C on Si's site with added H near the interface of SiO2 on 4H-SiC(11-20), 2.3 Å into the 4H-SiC from interface 1 | HISS (remark: one site in one model; its depth differs with its charge; the same calculation in HSE06 missed its lab check) | +1/0 CTL referenced to the 4H-SiC VBM 1.53 eV